- VInSbF<sub>6</sub> (P3, No. 143), +1% equibiaxial strain in (0001): r²SCAN+rVV10 lowest optical phonon at the zone centre (negative if imaginary) 75.65 cm⁻¹
- Mo<sub>2</sub>IrNi (Cmmm, No. 65): DFT-PBEsol lowest optical phonon at the zone centre (negative if imaginary) 89.42 cm⁻¹, electron-phonon coupling constant λ 0.525, electrons' mean free path at 300 K 5.824 nm
- PbSiGe<sub>2</sub> (C2/m, No. 12): PET-OMat-S (machine-learned potential) lowest optical phonon at the zone centre (negative if imaginary) 27.82 cm⁻¹
- rock-salt TiN (Fm-3m), +2% biaxial strain in the (111) plane, other dimensions held: DFT (LDA) lowest optical phonon at the zone centre (negative if imaginary) 505.5 cm⁻¹
- Ta<sub>2</sub>CoRu<sub>5</sub> (I4/mmm, No. 139), under 3 GPa pressure: DFT-HSE06 lowest optical phonon at the zone centre (negative if imaginary) 73.39 cm⁻¹
- rhombohedral RbLi2SbBr6 (R-3), -1.6% (0001) biaxial strain: PET-MAD-S 1.6 (machine-learned potential) lowest optical phonon at the zone centre (negative if imaginary) 38.16 cm⁻¹
- GaAlNP (P3m1, No. 156), -1.5% [11-20] uniaxial strain: DFT-r2SCAN lowest optical phonon at the zone centre (negative if imaginary) 72.79 cm⁻¹
- t-lanthanum niobate: DFT-PBEsol lowest optical phonon at the zone centre (negative if imaginary) 78.79 cm⁻¹
- WPd<sub>3</sub> (P6<sub>3</sub>/mmc, No. 194): DFT-PBEsol lowest optical phonon at the zone centre (negative if imaginary) 101.0 cm⁻¹, resistivity from phonons at 300 K (in the basal plane) 16.32 μΩ cm, resistivity from phonons at 300 K (along c) 74.58 μΩ cm, electron-phonon coupling constant λ 0.344, electrons' mean free path at 300 K 6.225 nm
- CdBe<sub>3</sub>Se<sub>3</sub>Te (R3m, No. 160): DFT-PBEsol lowest optical phonon at the zone centre (negative if imaginary) 72.88 cm⁻¹, mean electronic relative permittivity 6.990, long-wavelength refractive index (mean over directions) 2.644
- ZrV<sub>2</sub>N (P4/nmm, No. 129): DFT-PBEsol lowest optical phonon at the zone centre (negative if imaginary) 98.72 cm⁻¹
- In<sub>3</sub>Al<sub>2</sub>P<sub>2</sub>Sb<sub>3</sub> (R3m, No. 160), -1.5% equibiaxial strain in (0001): DFT-PBEsol lowest optical phonon at the zone centre (negative if imaginary) 27.75 cm⁻¹
- Al<sub>2</sub>TeS<sub>4</sub> (C2/m, No. 12): PET-MAD-S 1.6+D3(BJ) (machine-learned potential) lowest optical phonon at the zone centre (negative if imaginary) 52.18 cm⁻¹
- zinc telluride (P6<sub>4</sub>22, No. 181), +1.5% [0001] uniaxial strain: PET-MAD-S 1.6 (machine-learned potential) lowest optical phonon at the zone centre (negative if imaginary) 53.22 cm⁻¹
- dicobalt nitride (Pnnm, No. 58), [010], [100] shear strain component = +5.4%: DFT-r2SCAN lowest optical phonon at the zone centre (negative if imaginary) 120.6 cm⁻¹
- AlGa3P4 (P3m1), +5.4% shear strain between [0001] and [1-100]: DFT-PBEsol lowest optical phonon at the zone centre (negative if imaginary) 60.77 cm⁻¹
- CuAgZnGeS<sub>4</sub> (I-4, No. 82), [110], [001] shear strain component = +1.12%: DFT-PBEsol lowest optical phonon at the zone centre (negative if imaginary) 57.67 cm⁻¹
- Ga<sub>3</sub>AlAsSb<sub>3</sub> (Pmm2, No. 25), -2.4% equibiaxial strain in (100): DFT-PBEsol lowest optical phonon at the zone centre (negative if imaginary) 46.65 cm⁻¹
- ZrCuZn<sub>2</sub> (F-43m, No. 216): PET-OMAD-S (machine-learned potential) lowest optical phonon at the zone centre (negative if imaginary) 142.7 cm⁻¹
- O1-nickel dioxide (P-3m1, No. 164): LDA+U (remark: doubtful: it relaxed to a cell whose proportions differ from the given one's by over 8%) lowest optical phonon at the zone centre (negative if imaginary) 552.4 cm⁻¹
- Ti<sub>3</sub>Fe<sub>2</sub>Zn (P4/mmm, No. 123): DFT-r2SCAN lowest optical phonon at the zone centre (negative if imaginary) 104.0 cm⁻¹
- RhAuCu4 (F-43m): PET-MAD-S 1.6 (machine-learned potential) lowest optical phonon at the zone centre (negative if imaginary) 47.20 cm⁻¹
- MgLu<sub>3</sub>O (Pm-3m, No. 221), +1% equibiaxial strain in (111): PET-OMAD-S (machine-learned potential) lowest optical phonon at the zone centre (negative if imaginary) 91.44 cm⁻¹
- AsAt<sub>3</sub> (R-3, No. 148), under 6 GPa pressure: PET-MAD-S 1.6+D3(BJ) (machine-learned potential) lowest optical phonon at the zone centre (negative if imaginary) 34.96 cm⁻¹